Calculated properties

compound & symmetry & case & functional & remark & result \\
\hline
the reaction Rh(acac)3* → Rh(CH3C(O)CHC(CH2)O)(acac)2* + H* on Rh(111) precovered with 23.5 B per nm² & - & 1.57 nm² cell, acac: acetylacetonate & rev-vdW-DF2 & this method puts whole depositions too far uphill; the surface itself rearranges; the layer rearranges into a higher form than its reference, and a lower one may exist; the layer has a lower arrangement that the search missed; the search may have missed a lower arrangement of the layer & reaction energy at infinite separation of the adsorbed species -3.03 eV \\
3C-carborundum & F-43m, no. 216 & iron atom occupying a carbon lattice site, 1 × 10²⁰ defects per cm³ in the +2 charge state, 2 unpaired spins each, iron displaced to an interstitial-like position next to its vacated site, excluding scattering by free carriers & HSE06 (partly with r2SCAN force constants) + T-matrix and Boltzmann transport & the same calculation in r2SCAN missed its lab check on dopants that give free carriers; leaves out scattering by the defect's spin or reorientation; from a small supercell, whose images affect the defect strongly & mean inverse phonon lifetime at 2 THz from the defect mass difference alone 0.18 ns⁻¹; mean inverse phonon lifetime at 3 THz from the defect mass difference alone 1.1 ns⁻¹; mean inverse phonon lifetime at 4 THz from the defect mass difference alone 4.6 ns⁻¹; mean inverse phonon lifetime at 6 THz from the defect mass difference alone 60 ns⁻¹; mean inverse phonon lifetime at 8 THz from the defect mass difference alone 120 ns⁻¹; mean inverse phonon lifetime at 12 THz from the defect mass difference alone 45 ns⁻¹ \\
hcp cobalt metal & - & substitutional zirconium dopant & RPBE & this method missed its lab check & lowest eigenvalue of the elastic dipole tensor (positive for lattice expansion) 11.5 eV; second-largest principal component of the elastic dipole tensor (positive if the defect expands the lattice) 11.5 eV; largest principal value of the elastic dipole tensor (positive for lattice expansion) 13.1 eV \\
gaseous GeH3Me & - & name: methylgermane & ωB97M-V without VV10//ωB97X-D3(BJ) & not checked against measurements & electronic contribution to the mean static polarizability 7.01 Å3 \\
SiH3OC(CH3)(CHC(CH3)(O)) adsorbed on Sc/Si-terminated ScSi(010) (axes c < a < b) & - & - & RPBE//rev-vdW-DF2 & the same calculation in rev-vdW-DF2 missed its lab check; the program warned about an electronic state; a lower, chelated state may have been missed & adsorption energy ΔE_ads (exothermic negative) -1.71 eV; formation energy relative to CH4(g), H2O(g), SiH4(g) and H2(g) 4.50 eV \\
Al dopant in an asymmetrical Σ9 [1-10] (111)/(-1-15) tilt grain boundary of FCC Cu & - & Cu-site substitution, d = 1.0 Å from the GB plane, GB area per solute 1.00 nm² & r²SCAN & this method missed its lab check & energy change on moving the solute from a substitutional site in bulk Cu to the segregation site -0.11 eV \\
amorphous InGaZnO4 of low density (4.75 g/cm³) & - & In atom (bonded to 6 O; 3.83 Å from the defect) at an O vacancy (charge 0; the missing O was bonded to 2 Ga and 1 Zn; nearest metals Zn at 1.3 Å, Ga at 1.6 Å, Ga at 1.7 Å, Ga at 3.5 Å and In at 3.8 Å) & LAK on r2SCAN geometries & such values missed their lab check, which had only other elements; a learned potential made the glass & C_Q(¹¹⁵In) 90 MHz \\
CH3N(CH3)CH2CHN(CH3)CH3* → CH3N(CH3)CH2CN(CH3)CH3* + H* on Ni(111) & - & - & r2SCAN+rVV10//rev-vdW-DF2 & the same calculation in rev-vdW-DF2 missed its lab check & intrinsic activation energy of the surface step, from the adsorbed reactant 0.45 eV \\
Cu6 supported on (2×1)-reconstructed Si0.5Ge0.5(100) with a single H bonded to each atom of every surface dimer & - & most favorable stacked or standing-up configuration & r2SCAN+rVV10 & - & minimum intra-cluster Cu-Cu bond length 2.32 Å; shortest bond length to surface H 1.59 Å; net Bader charge of the cluster -0.06 e; ms of the cluster (Hirshfeld, net) 0.0 μ_B; binding energy of the cluster to the surface, relative to the free cluster in the same frozen geometry (positive if bound) 5.06 eV \\
Al(CH3)F2/Al3Ta(110) (Al-terminated) & - & - & RPBE//rev-vdW-DF2 & the same calculation in rev-vdW-DF2 missed its lab check & adsorption energy ΔE_ads (exothermic negative) -1.42 eV; formation energy relative to Al(s), CH4(g), HF(g) and H2(g) -3.30 eV \\
hexagonal Al5W & P6322, no. 182 & chlorine atom occupying an aluminum lattice site, Al site, Wyckoff position 2d & r²SCAN & not checked against measurements & relative formation energy of Cl (most stable site = 0) under extreme Al-rich conditions, at which a native defect forms at no energy cost 1.55 eV; relative formation energy of Cl (most stable site = 0) under extreme W-rich conditions, at which a native defect forms at no energy cost 0.36 eV; E_f − E_f,min for Cl sites at mid-range chemical potentials 0.36 eV \\
O2(ads) on Ir(111) & - & - & r2SCAN+rVV10//rev-vdW-DF2 & the same calculation in rev-vdW-DF2 missed its lab check on binding energies & adsorption free energy in the harmonic approximation at 200 °C and 10 Pa -0.31 eV; adsorption free energy in the harmonic approximation at 300 °C and 10 Pa -0.06 eV; adsorption free energy in the harmonic approximation at 400 °C and 10 Pa 0.18 eV \\